First-principles data

Within PBEsol, an Al-for-Fe substitution in Ba3FeO4 (R-3c) (1/4 substitution) (remark: doubtful) is found to have a net magnetic moment of the simulation cell (spin only) of 11 Bohr magnetons.
Within PBEsol, S substituting for P in TaRhP (Pnma) (1 in 8) is found to have an energy of substitution of 1.32 eV.
Within PBEsol, Ru substituting for Fe in MgFeIr2 (P4/mmm) (1 in 8) is found to have an average DOS within approximately ±0.4 eV of the Fermi level of 0.878 states/eV per atom, a spin polarization near the Fermi level of 3.35 %, a net magnetic moment of the simulation cell (spin only) of 0.799 Bohr magnetons and a maximum local spin moment of 2.154 Bohr magnetons.
Within r2SCAN, Zr substituting for W (site 2 of 2) in monoclinic WO3 (P21/c) (1 in 8) is found to have a lattice parameter a of 7.739 Å, a cell parameter along the b axis of 7.680 Å, a lattice constant c of 10.93 Å and an average bond length at the dopant site (6 nearest neighbors) of 2.057 Å.